## HfAu3 (Pmmn, No. 59), axes labelled so that a is shorter than b
PBEsol + Boltzmann transport results
remark: the same calculation in r2SCAN missed its lab check
electron-phonon resistivity at 673 K along [100]: 47.0 μΩ-cm
electron-phonon resistivity at 673 K along [010]: 30.9 μΩ-cm
ρc(673 K), phonon-limited: 73.7 μΩ-cm
orientationally averaged phonon-limited resistivity at 673 K: 44.6 μΩ-cm